Computed values

CdPb3S3Se (space group Pmmm)
functional: optB88-vdW
remark: doubtful: it includes the strain energy of another functional's geometry
formation energy per atom: -0.6 eV atom⁻¹